r2SCAN run on orthorhombic PbBi2Ta2O9 finished: formation energy per atom = -2.26 eV atom⁻¹
r2SCAN run on KZr3C2S2 in R-3m finished: formation energy per atom = -1.40 eV atom⁻¹
r2SCAN run on ZnIn2GeN4 in I-42m finished: formation energy per atom = -0.17 eV atom⁻¹
r2SCAN run on MgZnMo3O8 in P63mc finished: formation energy per atom = -2.23 eV atom⁻¹